DFT results

compound & system & theory & remark & result \\
\hline
*CH$_{2}$C(C)O + *O → *CHC(C)O + *OH on Mo(321) & - & harmonic transition-state theory on optB88-vdW//rev-vdW-DF2 & the same calculation in rev-vdW-DF2 missed its lab check on barriers & log10 of the forward rate constant in s⁻¹ (200 °C, per site at unit coverages) -1.0; log10 of the forward rate constant in s⁻¹ (300 °C, per site at unit coverages) 1.4; log10 of the forward rate constant in s⁻¹ (400 °C, per site at unit coverages) 3.1; log10 of the backward rate constant in s⁻¹ (300 °C, per site at unit coverages) 4.5 \\
the reaction cyclo[C(CH2CH3)CH2CH2CHCHCH]* → cyclo[C(CH2CH3)CH2CHCHCHCH]* + H* on Ru(10-11) & - & harmonic transition-state theory on rev-vdW-DF2 & this method missed its lab check on barriers & log10 of the forward rate constant in s⁻¹ (200 °C) 13.0; log10 of the forward rate constant in s⁻¹ (300 °C) 13.1; log10 of the forward rate constant in s⁻¹ (400 °C) 13.1; log10 of the backward rate constant in s⁻¹ (300 °C, per site at unit coverages) 6.9; log10 of the reaction probability per collision from the gas (300 °C) 0.0 \\
F–Si bond cleavage in adsorbed SiF on Rh(211), leaving F* and Si* & - & harmonic transition-state theory on rev-vdW-DF2 & this method missed its lab check on barriers & log10 of the forward rate constant in s⁻¹ (200 °C) -5.4; log10 of the forward rate constant in s⁻¹ (300 °C) -2.1; log10 of the forward rate constant in s⁻¹ (400 °C) 0.1; log10 of the backward rate constant in s⁻¹ (300 °C, per site at unit coverages) 6.5 \\
the reaction Ir(MeCp)(cod)* → Ir(cyclo[C(CH2)CHCHCHCH])(cod)* + H* on Ir(211) & cod: 1,5-cyclooctadiene & harmonic transition-state theory on RPBE//rev-vdW-DF2 & - & log10 of the forward rate constant in s⁻¹ (200 °C) 7.5; log10 of the forward rate constant in s⁻¹ (300 °C) 8.4; log10 of the forward rate constant in s⁻¹ (400 °C) 9.1; log10 of the backward rate constant in s⁻¹ (300 °C, per site at unit coverages) 1.1; log10 of the reaction probability per collision from the gas (300 °C) -1.2 \\